| Formula | Space group | Case | Method | Remark | Net spin on the atom (in its Voronoi cell) [electrons] |
|---|---|---|---|---|---|
| cubic Y2O3 | #206 | point defect Sb_{Y}, charge -3, spin 1/2, on the Y site with 6 O at a mean 2.28 Å, about C2 symmetry, nucleus: Sb with 2 O at 2.15 to 2.16 Å, part of the defect and with the most spin | r2SCAN on HSE06 geometries | this charge is never the stable one | 0.502 |
| HfZrO4 | #7 | (Sr_{Hf} + V_{O}) complex, polar orthorhombic phase, Hf and Zr in alternate (001) planes, charge -1, spin 1/2, on the O site with 2 Hf and 1 Zr at a mean 2.11 Å, about C1 symmetry, nucleus: Hf with 6 O at 2.03 to 2.22 Å, 3.59 Å from the atom with the most spin | r2SCAN on HSE06 geometries | - | 0.158 |